Calculated properties

| formula | system | method | remark | result |
|---|---|---|---|---|
| amorphous SiO2 with 4.1 OH per nm² | reaction (O)2SiHCl* + H2O → (O)2SiH(OH)* + HCl (co-reactant's ligand exchange; following O-H* + SiHCl3 → O-SiHCl2* + HCl and then O-H* + O-SiHCl2* → (O)2SiHCl* + HCl; the grafted Si is bonded to two O of the surface), 1.45 nm² cell | transition-state theory on RPBE//r2SCAN+rVV10 | r2SCAN+rVV10 missed its lab check on barriers; one patch of a glass that a learned potential made; the saddle may be that of another motion | log10(k/s⁻¹) from the adsorbed state at 300 °C 1.2; log10(k/s⁻¹) from the adsorbed state at 400 °C 2.5 |
| Si(110) slab with the remaining surface sites capped by H atoms | reaction Ga(CH3)2* + H* → GaCH3* + CH4(g) (elimination from an adsorbed fragment; the group's CH3 leaves with the other site's H) at two bonded surface atoms (Ge-Ga(CH3)2 and Ge-H), 1.25 nm² cell | transition-state theory on HSE06-D3(BJ)//r2SCAN+rVV10 | not checked against measurements | log_10 of the elementary rate constant k in s⁻¹ for passage over the barrier at T = 400 °C -1.0; log_10 of the elementary rate constant k in s⁻¹ for passage over the barrier at T = 600 °C 2.2; log_10 of the elementary rate constant k in s⁻¹ for passage over the barrier at T = 800 °C 4.2; log_10 of the elementary rate constant k in s⁻¹ for passage over the barrier at T = 1000 °C 5.6 |
| (111)-oriented germanium in which every top surface atom carries one H atom | etch step (*Ge)SiH2F + HF(g) + H2O(g) → *GeH + H2O(g) + SiH2F2(g) (HF breaking the last Si-Ge back bond, with H2O as the proton's relay), 1.25 nm² cell | transition-state theory on HSE06-D3(BJ)//r2SCAN+rVV10 with a ωB97M-V cluster correction | r2SCAN+rVV10 missed its lab check on barriers | log10(k/s⁻¹) for barrier crossing from the adsorbed state at 25 °C -3.2; log10(k/s⁻¹) for barrier crossing from the adsorbed state at 250 °C 2.4; log10(k/s⁻¹) for barrier crossing from the adsorbed state at 600 °C 5.3 |
| β-phase Si₃N₄ (0001) surface functionalized with NH₂ at 6.0 groups/nm² and NH at 6.0 groups/nm² | etch step (*N)2(*NH)Si(OCH3) + HF(g) → (*N)2(*NH)SiF + CH3OH(g) (HF replacing OCH3), 1.50 nm² cell | transition-state theory on HSE06-D3(BJ)//r2SCAN+rVV10 with a CCSD(T) cluster correction | r2SCAN+rVV10 missed its lab check on barriers | log10(k/s⁻¹) for barrier crossing from the adsorbed state at 25 °C -26.9; log10(k/s⁻¹) for barrier crossing from the adsorbed state at 250 °C -10.2; log10(k/s⁻¹) for barrier crossing from the adsorbed state at 600 °C -1.4 |